Calculated properties

[MACE-MPA-0 (machine-learned potential)] C15 TaV₂, Cd_Ta defect, 1 in 8: substitution energy E_sub = 1.75 eV
[AM05] Fe2RhAu (I4/mmm), (100) surface, 3.8 Å film: DOS within ~0.2 eV of EF = 1.052 states/eV per atom, electron spin polarization in an energy window around EF = -48.76 %, maximum local spin moment = 3.008 Bohr magnetons
[rev-vdW-DF2] CaBi₂O₄ (R-3m), two-dimensional structure, 1 layer: cleavage energy Ecl = 0.23 J/m^2
[r²SCAN+rVV10] Ba₂MgRuO₆ (Fm-3m), Sn_Mg defect, 1 in 4 (remark: not the ground state): DOS within ~0.4 eV of EF = 0.247 states/eV per atom, electron spin polarization in an energy window around EF = 97.77 %, net spin magnetic moment per cell = 10 Bohr magnetons, maximum local spin moment = 1.432 Bohr magnetons
[optB88-vdW] CaAuAgIn (F-43m) (remark: doubtful: it includes the strain energy of another functional's geometry): formation energy per atom = -0.51 eV atom⁻¹
[GGA-PBEsol] CaMn₂Sb₂ (P-3m1), (11-20) face, 8.3 Å film (remark: not the ground state): workfunction = 3.94 eV
[MACE-MPA-0 (machine-learned potential)] RbTlZn2Sb2 (P-3m1): compression modulus = 28 GPa
[GGA-PBEsol] AgCu₅Zn₄ (P4/mmm), (101) face, 11.4 Å film (remark: doubtful: the k-mesh, or the interpolation on it, may be too coarse): DOS within ~0.2 eV of EF = 0.253 states/eV per atom
[SCAN] Mg₆Se₄TeS (Cm): effective mass of electrons = 0.23 m₀
[HSE] Ba₂Ir₃AgSn₄ (P-4m2): DOS within ~0.4 eV of EF = 0.568 states/eV per atom
[r²SCAN] Ruddlesden–Popper Sr₃Ti₂O₇, Ag_Ti defect, 25% Ag (remark: doubtful: the moment doesn't fit the electron count, so bands are partly filled on this k-mesh): net spin magnetic moment per cell = 0.875 Bohr magnetons, maximum local spin moment = 0.337 Bohr magnetons
[HSE] Ba₂PtAl₂ (R-3m), (11-20) face, 6.4 Å film: workfunction = 2.59 eV